Computed values

At the DFT (r2SCAN) level, a Sr$_\text{La}$ center in GaZn$_{3}$La$_{2}$Ge$_{4}$ (#21) (1 in every 6 substituted) shows an energy of substitution of 0.28 eV.